| Formula | Symmetry | System | Theory | Remark | Result |
|---|---|---|---|---|---|
| Fe2VGe | I4/mmm | - | PET-OMat-S (machine-learned potential) | - | lowest q = 0 optical phonon frequency ν_opt (minus sign if imaginary) 148.3 cm⁻¹ |
| ZnMgSrSi2 | P42/mmc | - | HSE06 | - | calculated energy band gap 0.00 eV |
| C14H10B2Cl4O4 | P-1 | - | LDA | - | volume 10.9 Å³ per atom |
| CoNiK2H6 | P-3m1 | - | LDA | doubtful: it includes the strain energy of another functional's geometry | ΔE_f -0.32 eV per atom |
| LaY3Co2In2 | Cm | +2% biaxial strain in the (001) plane | PET-OMat-S (machine-learned potential) | - | volume 25.5 Å³ per atom |
| Al5Ag3 | Cm | -1% biaxial strain parallel to (001) | EAM (force field) | - | volume 16.5 Å³ per atom |
| NbWMo6 | P4/mmm | - | GGA-PBEsol | - | reflectance R at λ = 589 nm 59.58 %; index of refraction n for 589 nm light 4.093; index of refraction n for 193 nm light 0.813 |
| TaCaO2 | C2/m | - | r²SCAN+rVV10 | doubtful: it includes the strain energy of another functional's geometry | ΔE_f -2.29 eV per atom |